First-principles data

Calculations on the polar Pca2₁ phase of ZrO$_2$ with 6.25 cat.% Y and Cl on 3.12% of anion sites (fully relaxed Zr$_{30}$Y$_2$O$_{62}$Cl$_2$ supercell, one special quasi-random structure) with r2SCAN+rVV10 yield an ECN of Y of 6.5, a d$_{mean}$(Y), bond length of 2.280 Å, an ECN of Zr of 6.6, a d$_{mean}$(Zr), bond length of 2.151 Å, an ECN of O of 3.4 and a d$_{mean}$(O), bond length of 2.153 Å.

With r2SCAN+rVV10, we obtain for antipolar orthorhombic Hf$_{0.5}$Zr$_{0.5}$O$_2$ (Pbca) with 3.12% of the cations replaced by Y and 1.56% of the anions by H (fully relaxed Zr$_{16}$Hf$_{15}$YO$_{63}$H supercell, one special quasi-random structure) an ECN of Y of 6.9, a d$_{mean}$(Y), bond length of 2.250 Å, an ECN of Hf of 6.9, a d$_{mean}$(Hf), bond length of 2.134 Å, an ECN of Zr of 6.8 and a d$_{mean}$(Zr), bond length of 2.149 Å.

With r2SCAN+rVV10, we obtain for antipolar orthorhombic (Pbca) HfO2 with Y on 6.25% of the cation sites and Ta on 6.25% of the cation sites (clamped to the polar phase's (001) plane at 0% biaxial strain, in its own lowest orientation, one quasi-random Hf28Y2Ta2O64 cell) an ECN of Y of 6.8, a d$_{mean}$(Y), bond length of 2.257 Å, an ECN of Hf of 6.8, a d$_{mean}$(Hf), bond length of 2.133 Å, an ECN of Ta of 6.8 and a d$_{mean}$(Ta), bond length of 2.051 Å.

Calculations on cation-codoped polar orthorhombic Hf$_{0.5}$Zr$_{0.5}$O$_2$ containing Y (12.5% of cation sites) and Mo (6.25% of cation sites) (fully relaxed Hf$_{13}$Zr$_{13}$Y$_4$Mo$_2$O$_{64}$ supercell, one special quasi-random structure) with r2SCAN+rVV10 yield an ECN of Y of 6.7, a d$_{mean}$(Y), bond length of 2.264 Å, an ECN of Hf of 6.6, a d$_{mean}$(Hf), bond length of 2.130 Å, an ECN of Zr of 6.5 and a d$_{mean}$(Zr), bond length of 2.141 Å.